{"compound": "the reaction Mo(CH2CHCH2)Cp(CO)2* → Mo(CH2CHCH)Cp(CO)2* + H* on Mo(110) precovered with 9.1 CO per nm²", "system": "1.75 nm² cell", "method": "RPBE//rev-vdW-DF2", "remark": "any barrier to entering the layer is left out", "energy of the transition state relative to the gas-phase reactant [eV]": 1.79}
{"compound": "elementary step CF3CHO* → CF3CO* + H* on N-covered Ir(111) with 3.9 preadsorbed N atoms per nm²", "system": "cell cross-section 1.03 nm^2", "method": "r2SCAN+rVV10//rev-vdW-DF2", "remark": "the same calculation in rev-vdW-DF2 missed its lab check on clean surfaces' barriers; any barrier to entering the layer is left out", "energy of the transition state relative to the gas-phase reactant [eV]": -0.99}
{"compound": "CH3CH2OH* → CH3CHOH* + H* on Ru(0001) precovered with 1.3 dmpd nm⁻²", "system": "1.59 nm² cell, dmpd: 2,4-dimethylpentadienyl", "method": "r2SCAN+rVV10//rev-vdW-DF2", "remark": "the same calculation in rev-vdW-DF2 missed its lab check on clean surfaces' barriers; any barrier to entering the layer is left out", "energy of the transition state relative to the gas-phase reactant [eV]": -0.17}